Calculations on a neutral Cu interstitial in AuAgF6 (space group P312) (24-atom cell, from the pure elements) with r2SCAN+rVV10 yield a ΔEf of -2.39 eV. Calculations on a neutral Cu vacancy defect in copper selenate (CuSeO4) (space group C2/c) (pure-element reservoirs, 36-atom supercell) with PET-OMat-S (machine-learned potential) yield a ΔEf of 2.94 eV.